{"formula": "3C-SiC", "sg": "F-43m", "case": "B on Si's site next to B on Si's site, 3C polytype, charge 0, Cs symmetry, local vibrational mode: the 4th highest of 4, mostly of atoms other than the defect's B and B, in a phonon gap", "xc": "DFT (r2SCAN)", "remark": "its lab check passed, but had no case like this", "isotope shift of the harmonic wavenumber (¹⁰B in place of ¹¹B at both of the defect's B) [cm-1]": 2.3}
{"formula": "β-Si3N4 (0001) face with 6.0 F/nm² plus 6.0 NH/nm²", "case": "one impact of a neutral 50 eV Ar atom, incident along the normal, on a line that passes 0.15 Å from H 0.7 Å above the top and 0.52 Å from N 0.2 Å below the top, slab at 0 K", "xc": "RPBE on r²SCAN geometries", "remark": "not checked against measurements; one trajectory, not a mean", "lasting energy change (of the relaxed slab and whatever left it, at rest, over the untouched slab and the free projectile) [eV]": 4.67}
{"formula": "monoclinic HfO2", "sg": "P21/c, No. 14", "case": "La_Hf-V_O, in its lowest form at each charge", "xc": "hybrid DFT (HSE06)", "remark": "not checked against measurements", "lowest principal value of the elastic dipole (positive if it expands the crystal) (charge -1, Fermi level at the valence band top) [eV]": 5.3, "middle principal value of the elastic dipole (positive if it expands the crystal) (charge -1, Fermi level at the valence band top) [eV]": 13.8, "highest principal value of the elastic dipole (positive if it expands the crystal) (charge -1, Fermi level at the valence band top) [eV]": 20.8}
{"formula": "α-cristobalite SiO2(101) slab bearing 4.9 single silanols (≡Si-OH) per square nanometer of surface", "case": "band of the bend of OH bonded to Hf and Zr (the higher in wavenumber of 2 such; one mode per cell) at the reacting site after the step Hf-O-H* + Zr(NMe2)4 → Hf-O-Zr(NMe2)3* + HNMe2 (earlier: HfCl4 binds at O-H and loses Cl as HCl, then H2O replaces the grafted group's Cl with OH, releasing HCl (three times)), 1.6 nm² cell", "xc": "r²SCAN+rVV10", "remark": "not checked against measurements; the product may have lower forms", "infrared intensity (per cell, field normal to the surface) [km/mol]": 0.3}
{"formula": "bare Mo(110)", "case": "band of the bend of OH bonded to three Mo (the lower in wavenumber of 2 such; one mode per cell) at the reacting site before the step OH* → O* + H* (earlier: OH is adsorbed alone), 1.1 nm² cell", "xc": "rev-vdW-DF2", "remark": "such values missed their lab check in r2SCAN+rVV10", "harmonic wavenumber [cm-1]": 545}
{"formula": "the reaction Al(CH3)3* → Al(CH3)2* + CH3* on Al-terminated Al3Ti(110) precovered with 3.6 CH3CH(CH3)O per nm²", "case": "1.4 nm² cell", "xc": "harmonic transition-state theory on RPBE//rev-vdW-DF2", "remark": "the saddle has no imaginary mode on a rigid slab; the layer rearranges into a higher form than its reference, and a lower one may exist", "log10 of the reaction probability per collision from the gas (300 °C, if the layer doesn't block it)": -26.1}
{"formula": "InN in the P63mc structure containing 8.9×10²⁰ sulfur impurities per cubic centimeter on 2.78% of the nitrogen lattice positions", "case": "periodic array of neutral dopants, at the undoped r2SCAN lattice, no spin-orbit coupling", "xc": "LAK on r²SCAN geometries", "remark": "not checked against measurements", "shift of the valence band edge on doping (aligned at the host's cores) [eV]": -0.042, "spectral weight kept by the valence band edge [%]": 97, "share of the valence band edge on S [%]": 0.6, "shift of the conduction band edge on doping (aligned at the host's cores) [eV]": -0.006, "spectral weight kept by the conduction band edge [%]": 99, "share of the conduction band edge on S [%]": 0.8}
{"formula": "reaction CO* → C* + O* on Si-terminated Mo3Si(110) precovered with 3.0 CO per nm²", "case": "1.35 nm² cell", "xc": "optB88-vdW//rev-vdW-DF2", "remark": "the same calculation in rev-vdW-DF2 missed its lab check on clean surfaces' barriers", "activation barrier from the adsorbed reactant [eV]": 1.88, "reverse activation barrier from the separately adsorbed products [eV]": 1.34, "energy of the transition state less that on the clean surface, both relative to the gas [eV]": -0.12}
{"formula": "bare (0001)-oriented ruthenium surface", "case": "C atom (bonded to 3 H and N; one of 4 alike) of intact adsorbed Mo(NtBu)2(NMe2)2, coverage 0.63 per nm²", "xc": "r²SCAN+rVV10", "remark": "partly dissociated, with a bond stretched by over 18%", "bond length C-H [Å]": 1.10, "bond length C-N [Å]": 1.45, "height above the adsorbate-free surface's top heavy atom [Å]": 3.3}
{"formula": "a free-standing (100) film of 8 cation layers cut from rock salt (Fm-3m) AlN", "case": "2×2 cell, with 2 HF taken up on each face per 32 Å² cell", "xc": "one-shot HSE06 on r²SCAN+rVV10 orbitals and geometries", "remark": "not checked against measurements; it may have no barrier to the lower form; only metastable", "surface energy (mean of both faces, relative to the crystal and free HF at 0 K) [J/m2]": 0.19, "energy relative to the bulk wurtzite (P63mc) phase and free HF at 0 K [meV per cation]": 338.4, "energy change from the bare film (per HF taken up, negative if favorable) [eV]": -1.316}
{"formula": "reaction Rh(C2H4)2(Cp)* → Rh(cyclo[CCHCHCHCH])(C2H4)2* + H* on Rh(211) precovered with 7.9 O per nm²", "case": "1.78 nm² cell", "xc": "RPBE//rev-vdW-DF2", "remark": "the barrier may be too high, as the path starts above the reactants' lowest state", "energy of the transition state relative to the gas-phase reactant [eV]": 3.36}
{"formula": "amorphous In-Zn-O with In:Zn = 1:3", "case": "Zn atom (bonded to 4 O; 3.93 Å from the defect) at an O vacancy with one H 4.1 Å away (charge -1; as H on metal; the missing O was bonded to 1 In and 3 Zn; the metals nearest to the vacant site are In at 1.4 Å, Zn at 1.8 Å, Zn at 2.1 Å, Zn at 2.7 Å and Zn at 3.3 Å)", "xc": "DFT (r2SCAN)", "remark": "such values missed their lab check; a learned potential made the glass; it may ionize in a larger cell; metals trap two of the electrons, and in HSE06 such forms are almost never as stable as charge +1", "quadrupole coupling C_Q of ⁶⁷Zn [MHz]": 16.0, "field-gradient asymmetry η": 0.46}
{"formula": "pristine Cu2O (111) facet", "case": "surface Cu atom (bonded to O; 2.8 Å below the adsorbate-free surface's top heavy atom; one of 4 alike) beside reacted AlMe2Cl (split into CH3AlCl (on Cu and O) and CH3O (with O from the slab, with no bond to the surface)), coverage 0.81 per nm²", "xc": "HSE06 ΔSCF on r²SCAN+rVV10 geometries", "remark": "its lab check passed, but had no case like this; another termination may be more stable; the surface is metastable, as it has a lower form; other products may be lower; less sure for a transition metal in a compound", "core-level Cu 2p3/2 binding-energy shift (relative to the substrate's own line) [eV]": 0.21}
{"formula": "hydroxylated α-Al2O3(0001), with 15.3 bridging OH per nm²", "case": "O atom (in C4H10AlO4; bonded to O and C) of the adsorbed product of the step O-AlMe(OiPr)* + O3 → O-AlMe(OCMe2-OOOH)* (earlier: AlMe2(OiPr) monomer binds at O-H and loses Me as CH4), coverage 0.73 per nm²", "xc": "r²SCAN ΔSCF on r²SCAN+rVV10 geometries", "remark": "its lab check passed, but had no case like this; the product may have lower forms; less sure, as electrons probably drifted into a level that the hole pulls down", "core-level O 1s binding energy (from the vacuum level of the adsorbate-free surface, calibrated to one measured line) [eV]": 537.47, "core-level O 1s binding-energy shift (relative to the substrate's own line) [eV]": 3.23, "final-state (screening) part of the O 1s shift (relative to the substrate's own line) [eV]": 0.23}
{"formula": "Si3≡C• dangling bond near the Al2O3/4H-SiC(0001) interface", "case": "0.9 Å into the 4H-SiC from interface 2, the C face, (000-1), of 4H-SiC against Al2O3, total charge 0, reaction: C-H → bare C + H on a nearby anion", "xc": "hybrid DFT (HSE06)", "remark": "one path at one site in one model; a higher saddle may be missing; this method missed its lab check", "forward barrier [eV]": 3.90, "reverse barrier [eV]": 0.83}
{"formula": "Ge–Ge bond scission in GeH2(OH)-GeH3 (Ge cluster model) by aqueous HF2⁻ in the presence of NH4⁺", "case": "3 further explicit waters, etchant at 1 mol/L, its parts already together, direct path with no adduct", "xc": "r²SCAN-D4/SMD//B3LYP-D4", "remark": "this method missed its lab check; ωB97M-V's barriers for Ge and SiGe are far above those from measured etch rates", "Gibbs energy barrier at 25 °C (largest rise from the reactants or any minimum reached first) [kJ/mol]": 127.2, "log10 of the Eyring rate per bond in s⁻¹ (25 °C, 1 mol/L of preassociated etchant)": -9.5}